Simulation summary

TlInSSe [P4/mmm], at 2 GPa / WC / calculated E_gap: 0.00 eV
Cd2Mn2O7 [Fd-3m, #227] / HSE03 / calculated E_gap: 0.00 eV
3C-carborundum / SCAN / calculated E_gap: 1.71 eV; vs experimental value: band gap = 2.3 eV (β (cubic, 3C))
caesium lead chloride (CsPbCl3) [Amm2, #38] / HSE / calculated E_gap: 3.19 eV